Computed values

H2 on unpassivated Cu2O(111), molecular adsorption, coverage 0.81 nm⁻²; rev-vdW-DF2//r²SCAN+rVV10 (remark: distant slab atoms move, so it may depend on the cell's size; the surface is metastable, as it has a lower form); Ead (negative values indicate attraction to the surface) -0.34 eV
bare (110) face of tungsten, reaction C5H7O2* + NH3 → Hacac + NH2* at a full inhibitor layer of acetylacetone (enol) (bound by Hacac → C5H7O2* + ½ H2; 2.7 per nm²), surface cell area 1.48 nm², p = 10 Pa; transition-state theory on optB88-vdW//r²SCAN+rVV10 (remark: r2SCAN+rVV10 missed its lab check on layers' densities and losses); Arrhenius activation energy Ea with the adsorbed state as initial state, T = 250 °C 0.77 eV; log10(k/s⁻¹) from the adsorbed state at 250 °C 5.4; log kb (base 10, backward reaction, s⁻¹) at 250 °C 10.4; −kB d ln k_des/d(1/T) of the gaseous product at 250 °C 1.44 eV; decadic logarithm of the rate constant for release of the gaseous product from the surface in s⁻¹ at 250 °C 6.2; base-10 logarithm of the reactive sticking coefficient, 250 °C -13.4
a-SiO2 slab with 4.1 surface OH per nm², reaction O-H* + RuCp2 → O-Ru(C5H5)* + CpH (RuCp2 = bis(cyclopentadienyl)ruthenium), surface cell area 1.45 nm², p = 10 Pa; transition-state theory on HSE06-D3(BJ)//r²SCAN+rVV10 (remark: not checked against measurements; includes a surface proton's move; one patch of a glass that a learned potential made; the reference surface relaxed to a lower form; the slab has a lower form); −kB d ln k_des/d(1/T) of the gaseous product at 250 °C 0.81 eV; decadic logarithm of the rate constant for release of the gaseous product from the surface in s⁻¹ at 250 °C 10.2
w-GaN(0001) capacitor (Pt(111) electrodes, shorted, V = 0), film thickness 8 cation planes, face-centered cubic platinum strained in-plane to match the film, atomically sharp interfaces, single-domain state; LDA on r²SCAN+rVV10 geometries (remark: not checked against measurements); electric field across the film thickness (negative when opposing the polarisation) 0.4 MV/cm